DFT results

r²SCAN+rVV10 run on a-Si3N4 surface bearing 4.3 NH2 groups and 4.3 NH groups per nm², bis(N,N'-diisopropylacetamidinato)manganese adsorbed, supercell area of 2.33 nm² (remark: one patch of a glass that a learned potential made; the adsorbed molecule has a nearly broken bond; the slab has a lower form) finished: minimum Mn(molecule)–N(surface) distance = 2.31 Å, minimum N(molecule)–H(surface) distance = 2.37 Å, max. Δd/d0 of the molecule's Mn-N bonds on adsorption = 34 %, net Bader charge on the adsorbed molecule = -0.08 e